## CsInSb4 [C2, #5], temperature: 300
derived from AMSET without the carriers' screening of phonons (r2SCAN's bands fitted to HSE06's, with spin-orbit coupling), and from the phonons' Boltzmann equation (r2SCAN+rVV10) results
ZT_max (n-type, T = 600 K, κph scaled from 300 K): 2.02

## NaAlAs4 [Pnma], temperature: 300
derived from AMSET without the carriers' screening of phonons (r2SCAN's bands fitted to HSE06's, with spin-orbit coupling), and from the phonons' Boltzmann equation (r2SCAN+rVV10) results
ZT_max (n-type, T = 600 K, κph scaled from 300 K): 0.76

## stannite Cu2CdSiTe4 [I-42m], temperature: 300
derived from AMSET without the carriers' screening of phonons (r2SCAN's bands fitted to HSE06's, with spin-orbit coupling), and from the phonons' Boltzmann equation (r2SCAN) results
ZT_max (n-type, T = 600 K, κph scaled from 300 K): 0.46

## Ba4Bi2O [I4mm, #107]
derived from AMSET without the carriers' screening of phonons (r2SCAN's bands fitted to HSE06's, with spin-orbit coupling), and from the phonons' Boltzmann equation (r2SCAN+rVV10) results
ZT_max (n-type, T = 600 K, κph scaled from 300 K): 0.21

## GeSiTe3 [R-3, #148], temperature: 300
derived from AMSET without the carriers' screening of phonons (r2SCAN's bands fitted to HSE06's, with spin-orbit coupling), and from the phonons' Boltzmann equation (r2SCAN+rVV10) results
ZT_max (n-type, T = 600 K, κph scaled from 300 K): 2.48

## cinnabar-type HgSe, temperature: 300
derived from AMSET without the carriers' screening of phonons (r2SCAN's bands fitted to HSE06's, with spin-orbit coupling), and from the phonons' Boltzmann equation (r2SCAN+rVV10) results
ZT_max (n-type, T = 600 K, κph scaled from 300 K): 0.69

## Rb4ZnGa12Sb4P6 [I-43m, #217], temperature: 300
derived from AMSET without the carriers' screening of phonons (r2SCAN's bands fitted to HSE06's, with spin-orbit coupling), and from the phonons' Boltzmann equation (r2SCAN) results
ZT_max (n-type, T = 600 K, κph scaled from 300 K): 1.32

## Sr3LaBi3 [P2_13, #198], temperature: 300
derived from AMSET without the carriers' screening of phonons (r2SCAN's bands fitted to HSE06's, with spin-orbit coupling), and from the phonons' Boltzmann equation (r2SCAN+rVV10) results
ZT_max (n-type, T = 600 K, κph scaled from 300 K): 0.68

## As2Te2Se [P2_1/c, #14], temperature: 300
derived from AMSET without the carriers' screening of phonons (r2SCAN's bands fitted to HSE06's, with spin-orbit coupling), and from the phonons' Boltzmann equation (r2SCAN+rVV10) results
ZT_max (n-type, T = 600 K, κph scaled from 300 K): 1.84

## ordered Mg0.5Hg0.25Cd0.25Se [I-42m, #121]
derived from AMSET without the carriers' screening of phonons (r2SCAN's bands fitted to HSE06's, with spin-orbit coupling), and from the phonons' Boltzmann equation (r2SCAN+rVV10) results
ZT_max (n-type, T = 600 K, κph scaled from 300 K): 0.18

## ordered W0.5Mo0.5Te0.5Se1.5 [Pmn2_1, #31], temperature: 300
derived from AMSET without the carriers' screening of phonons (r2SCAN's bands fitted to HSE06's, with spin-orbit coupling), and from the phonons' Boltzmann equation (r2SCAN+rVV10) results
ZT_max (n-type, T = 600 K, κph scaled from 300 K): 0.29

## InSbTe [Pnma, #62], temperature: 300
derived from AMSET without the carriers' screening of phonons (r2SCAN's bands fitted to HSE06's, with spin-orbit coupling), and from the phonons' Boltzmann equation (r2SCAN) results
ZT_max (n-type, T = 600 K, κph scaled from 300 K): 0.41

## ZnIr2Se4 [Fd-3m], temperature: 300
derived from AMSET without the carriers' screening of phonons (r2SCAN's bands fitted to HSE06's, with spin-orbit coupling), and from the phonons' Boltzmann equation (r2SCAN+rVV10) results
ZT_max (n-type, T = 600 K, κph scaled from 300 K): 0.52

## CsInAs4 [C2, #5], temperature: 300
derived from AMSET without the carriers' screening of phonons (r2SCAN's bands fitted to HSE06's, with spin-orbit coupling), and from the phonons' Boltzmann equation (r2SCAN+rVV10) results
ZT_max (n-type, T = 600 K, κph scaled from 300 K): 0.66

## RhGeTe [Pbca]
derived from AMSET without the carriers' screening of phonons (r2SCAN's bands fitted to HSE06's, with spin-orbit coupling), and from the phonons' Boltzmann equation (r2SCAN) results
ZT_max (n-type, T = 600 K, κph scaled from 300 K): 0.19

## CuIn3Se5 [P1, #1]
derived from AMSET without the carriers' screening of phonons (r2SCAN's bands fitted to HSE06's, with spin-orbit coupling), and from the phonons' Boltzmann equation (r2SCAN+rVV10) results
ZT_max (n-type, T = 600 K, κph scaled from 300 K): 0.19